Computed values

| formula | space group | system | theory | result | experimental value |
|---|---|---|---|---|---|
| NbNaSb2O6 | Pa-3 | - | r²SCAN+U | density 4.79 g/cm³; energy above competing phases 48 meV/atom | - |
| Zr2ScB6 | P6/mmm | - | r²SCAN | density 5.29 g/cm³; energy above competing phases -8 meV/atom; states at Fermi level 0.17 per eV per atom | - |
| RhWO4 | Cmmm | - | r²SCAN+U | density 8.86 g/cm³; energy above competing phases 60 meV/atom | - |
| Ba6NiHf5O18 | R-3m | - | r²SCAN+rVV10 | density 7.85 g/cm³; energy above competing phases 49 meV/atom; cohesive energy 6.83 eV/atom | - |
| Nb2SiTe4 | C2/c | spin polarization neglected | r²SCAN+rVV10 | density 6.58 g/cm³; cohesive energy 4.62 eV/atom; states at Fermi level 0.021 per eV per atom | - |
| NiSi3P4 | Pmn21 | - | r²SCAN | density 3.20 g/cm³; energy above competing phases -11 meV/atom; cohesive energy 4.32 eV/atom | - |
| Zr3O4 | P-4m2 | - | r²SCAN | density 6.81 g/cm³; energy above competing phases 67 meV/atom; cohesive energy 7.24 eV/atom; states at Fermi level 0.16 per eV per atom | - |
| Ta23HfC12 | P3m1 | - | r²SCAN | density 14.89 g/cm³; energy above competing phases 3 meV/atom; cohesive energy 8.50 eV/atom; states at Fermi level 0.17 per eV per atom | - |
| lead metaniobate | Pbcn | - | r²SCAN | density 6.58 g/cm³; energy above competing phases 13 meV/atom; cohesive energy 6.21 eV/atom | PbNb2O6 (changbaiite, R3m): density 6.48 g/cm³ |
| NaNbSiO5 | Pna21 | - | r²SCAN | density 3.30 g/cm³; energy above competing phases 49 meV/atom; cohesive energy 6.11 eV/atom | - |
| BaCsAsSe4 | Pnma | - | r²SCAN+rVV10 | density 4.79 g/cm³; energy above competing phases 27 meV/atom; cohesive energy 3.55 eV/atom | - |
| Bi4AsO4Te | Cmmm | - | r²SCAN | density 9.25 g/cm³; energy above competing phases 146 meV/atom; cohesive energy 3.35 eV/atom; states at Fermi level 0.27 per eV per atom | - |
| Ge2Nb2N5 | P-3m1 | - | r²SCAN | density 6.38 g/cm³; cohesive energy 5.57 eV/atom; states at Fermi level 0.134 per eV per atom | - |
| Hf2CoCuSn2 | Pmn21 | - | r²SCAN | density 11.09 g/cm³; energy above competing phases 157 meV/atom; cohesive energy 4.93 eV/atom; states at Fermi level 0.56 per eV per atom | - |
| Re3W6Ti | R-3m | - | r²SCAN | density 18.32 g/cm³; energy above competing phases 37 meV/atom; cohesive energy 7.64 eV/atom; states at Fermi level 0.43 per eV per atom | - |
| BeAlSiO3N | P63/m | - | r²SCAN | density 3.00 g/cm³; energy above competing phases 55 meV/atom; cohesive energy 6.26 eV/atom | - |
| MgGa2GeN4 | R-3 | - | r²SCAN | density 3.53 g/cm³; cohesive energy 4.19 eV/atom | - |
| Hg2K | Imma | - | GGA-PBEsol | density 8.13 g/cm³; states at Fermi level 0.55 per eV per atom | density 7.95 g/cm³ (α, Hg2K type, orthorhombic) |
| A15 niobium stannide | - | - | r²SCAN | density 8.84 g/cm³; energy above competing phases -69 meV/atom; cohesive energy 5.87 eV/atom; states at Fermi level 1.38 per eV per atom | density 8.92 g/cm³ (Cr3Si type, from X-ray cell, X-ray density) |
| Ba3AgHBrF3 | Imm2 | - | r²SCAN | density 5.08 g/cm³; cohesive energy 4.30 eV/atom | - |
| Rb2GeSbOS3I | P21 | - | r²SCAN+rVV10 | density 3.70 g/cm³; cohesive energy 3.54 eV/atom | - |
| ScCu2LuS4 | P3m1 | - | r²SCAN | density 5.26 g/cm³; energy above competing phases 4 meV/atom; cohesive energy 5.02 eV/atom | - |
| Ba3La2Ce3O12 | P-62m | - | r²SCAN | density 6.24 g/cm³; cohesive energy 6.43 eV/atom | - |
| MgGa2As2Se4 | R-3m | - | r²SCAN+rVV10 | density 4.86 g/cm³; energy above competing phases 32 meV/atom; cohesive energy 3.44 eV/atom | - |